DFT results

crystal & space group & system & theory & remark & result \\
\hline
rock-salt HgTe & Fm-3m & - & HSE & - & near-Fermi-level density of states (DOS, window half-width ≈ 0.4 eV) 0.448 states/eV per atom \\
MnCu & Pmmm & 1 + 1 superlattice & vdW-DF-C09 & - & near-Fermi-level density of states (DOS, window half-width ≈ 0.4 eV) 1.005 states/eV per atom; spin polarisation of the electronic states near the Fermi level 0.15 %; maximum local spin moment 2.523 μ_B \\
BaAg$_2$SbAs & P4/mmm, no. 123 & 2 + 2 superlattice & TM & - & near-Fermi-level density of states (DOS, window half-width ≈ 0.4 eV) 0.353 states/eV per atom \\
B2 IrAl & - & - & GGA-PBEsol & - & near-Fermi-level density of states (DOS, window half-width ≈ 0.4 eV) 0.345 states/eV per atom \\
Ca2Al2Ga2SnGe & Cmm2 & 2 + 2 superlattice & LDA & - & near-Fermi-level density of states (DOS, window half-width ≈ 0.4 eV) 0.428 states/eV per atom \\
hexagonal MgB$_2$ & - & - & r2SCAN+rVV10 & - & near-Fermi-level density of states (DOS, window half-width ≈ 0.4 eV) 0.214 states/eV per atom \\
Pd4Ag2ZnHg & Pmma & 2 + 2 superlattice & r²SCAN & - & near-Fermi-level density of states (DOS, window half-width ≈ 0.4 eV) 0.247 states/eV per atom \\
ScCu$_2$Ag$_2$Sn & P-4m2, no. 115 & 2 + 2 superlattice & rMS-RPBEl & - & near-Fermi-level density of states (DOS, window half-width ≈ 0.4 eV) 0.406 states/eV per atom \\
Y$_3$PAs$_2$ & I4/mmm, no. 139 & - & r²SCAN & - & near-Fermi-level density of states (DOS, window half-width ≈ 0.4 eV) 0.086 states/eV per atom \\
MgZr2In & P4/mmm & - & r2SCAN+SOC & - & near-Fermi-level density of states (DOS, window half-width ≈ 0.4 eV) 0.785 states/eV per atom \\
MnMoCo$_2$Ni$_4$ & P4/mmm, no. 123 & 1 + 1 superlattice & BLYP & - & near-Fermi-level density of states (DOS, window half-width ≈ 0.4 eV) 0.969 states/eV per atom; spin polarisation of the electronic states near the Fermi level 5.10 %; maximum local spin moment 2.991 μ_B \\
NbMoIr$_2$Co$_4$ & C2, no. 5 & 2 + 2 superlattice & r²SCAN & - & near-Fermi-level density of states (DOS, window half-width ≈ 0.4 eV) 0.651 states/eV per atom; spin polarisation of the electronic states near the Fermi level -26.96 %; maximum local spin moment 1.213 μ_B \\
YSn & Cmcm & - & HSE & - & near-Fermi-level density of states (DOS, window half-width ≈ 0.4 eV) 0.435 states/eV per atom \\
La$_2$Lu$_2$Ge$_2$O & I4/mmm, no. 139 & - & HSE12s & - & near-Fermi-level density of states (DOS, window half-width ≈ 0.4 eV) 0.618 states/eV per atom \\
BaSiGe & P2/m, no. 10 & 1 + 1 superlattice & WC & - & near-Fermi-level density of states (DOS, window half-width ≈ 0.4 eV) 0.249 states/eV per atom \\
ordered Zr$_{0.5}$Hf$_{0.5}$Si & Pmn2$_1$, no. 31 & - & LAK & - & near-Fermi-level density of states (DOS, window half-width ≈ 0.4 eV) 0.261 states/eV per atom \\
ScNi$_4$Au & F-43m, no. 216 & - & HSE & - & near-Fermi-level density of states (DOS, window half-width ≈ 0.4 eV) 0.425 states/eV per atom \\
Ti2Al3Pt3 & R-3m & 2 + 2 superlattice & r2SCAN+SOC & doubtful: the average over energy may be far from the value at the Fermi level itself, and can even change the other way & near-Fermi-level density of states (DOS, window half-width ≈ 0.4 eV) 0.592 states/eV per atom \\
W$_4$RuRhAg$_2$ & P4/mmm, no. 123 & 1 + 1 superlattice & GGA-PBEsol & - & near-Fermi-level density of states (DOS, window half-width ≈ 0.4 eV) 0.773 states/eV per atom \\
MgZrCo4 & F-43m & - & r²SCAN & - & near-Fermi-level density of states (DOS, window half-width ≈ 0.4 eV) 0.910 states/eV per atom; spin polarisation of the electronic states near the Fermi level -47.86 %; maximum local spin moment 1.620 μ_B \\
ZrSnS$_4$ & C2/m, no. 12 & - & LDA & - & near-Fermi-level density of states (DOS, window half-width ≈ 0.4 eV) 0.169 states/eV per atom \\
Mg$_2$RuCu & P4/mmm, no. 123 & - & HSE12s & - & near-Fermi-level density of states (DOS, window half-width ≈ 0.4 eV) 0.334 states/eV per atom \\
HfPb$_2$ & Cmcm, no. 63 & - & GGA-PBEsol & - & near-Fermi-level density of states (DOS, window half-width ≈ 0.4 eV) 0.467 states/eV per atom \\
Au$_2$MnRhS$_4$ & P2/c, no. 13 & 2 + 2 superlattice & AM05 & - & near-Fermi-level density of states (DOS, window half-width ≈ 0.4 eV) 0.474 states/eV per atom; spin polarisation of the electronic states near the Fermi level -61.37 %; maximum local spin moment 2.018 μ_B \\
rock-salt ScN & Fm-3m & - & vdW-DF-cx & - & near-Fermi-level density of states (DOS, window half-width ≈ 0.4 eV) 0.039 states/eV per atom; Hill shear modulus 166.7 GPa; VRH Young's modulus 394.9 GPa; elastic stiffness c11 424.2 GPa; elastic stiffness c12 100.7 GPa; elastic stiffness c44 170.1 GPa \\
AgAl & P2$_1$/m, no. 11 & - & SCAN & - & near-Fermi-level density of states (DOS, window half-width ≈ 0.4 eV) 0.227 states/eV per atom \\
NiAs-type AlP & - & - & HSE & - & near-Fermi-level density of states (DOS, window half-width ≈ 0.4 eV) 0.124 states/eV per atom \\
Ti$_4$NiPt & P4/mmm, no. 123 & 1 + 1 superlattice & LAK & - & near-Fermi-level density of states (DOS, window half-width ≈ 0.4 eV) 0.696 states/eV per atom \\
TaNbPd & P4/mbm, no. 127 & 1 + 1 superlattice & WC & - & near-Fermi-level density of states (DOS, window half-width ≈ 0.4 eV) 0.951 states/eV per atom \\
ScSe$_2$ & P4/nmm, no. 129 & - & GGA-PBEsol & - & near-Fermi-level density of states (DOS, window half-width ≈ 0.4 eV) 0.189 states/eV per atom \\
Fe$_6$AlCd & Pm-3, no. 200 & 1 + 1 superlattice & r²SCAN & - & near-Fermi-level density of states (DOS, window half-width ≈ 0.4 eV) 0.713 states/eV per atom; spin polarisation of the electronic states near the Fermi level -52.14 %; maximum local spin moment 2.790 μ_B \\
Pt$_2$Si & I4/mmm, no. 139 & - & AM05 & - & near-Fermi-level density of states (DOS, window half-width ≈ 0.4 eV) 0.270 states/eV per atom \\